{"compound": "hydroxyl-covered monoclinic HfO2(001) with a bridging OH density of 7.6 × 10¹⁴ cm⁻²", "system": "surface O atom (bonded to H and 2 Hf; accepting an H bond from O, donating an H bond to O; 0.2 Å below the adsorbate-free surface's top heavy atom) beside reacted acetylacetone (enol) (split into C5H7O2 (on Hf) and H (on O)), coverage 0.95 per nm²", "method": "r²SCAN+rVV10", "remark": "other products may be lower", "bond length O-H [Å]": 1.01, "shortest bond length O-Hf [Å]": 2.12, "longest bond length O-Hf [Å]": 2.14, "hydrogen-bond length from H to its acceptor (accepted from O) [Å]": 1.73, "hydrogen-bond length from H to its acceptor (donated to O) [Å]": 1.60}
{"compound": "amorphous Al2O3 with 7.2 OH per nm²", "system": "surface O atom (bonded to H and 2 Al; donating an H bond to O; 2.5 Å below the adsorbate-free surface's top heavy atom) beside intact adsorbed SiF4, coverage 0.90 per nm²", "method": "r²SCAN+rVV10", "remark": "one small patch, and a learned potential made the glass; the surface is metastable, as it has a lower form; a bond of the surface opens", "bond length O-H [Å]": 1.01, "shortest bond length O-Al [Å]": 1.79, "longest bond length O-Al [Å]": 1.80, "hydrogen-bond length from H to its acceptor (donated to O) [Å]": 1.68}
{"compound": "amorphous SiO2 with 4.1 OH groups/nm²", "system": "surface O atom (bonded to H and Si, and to Hf of the adsorbate; 0.4 Å below the adsorbate-free surface's top heavy atom) beside intact adsorbed HfF4, coverage 0.69 per nm²", "method": "r²SCAN+rVV10", "remark": "one small patch, and a learned potential made the glass; the surface is metastable, as it has a lower form", "bond length O-H [Å]": 0.97, "bond length O-Si [Å]": 1.66, "bond length O-Hf (to the adsorbate) [Å]": 2.29}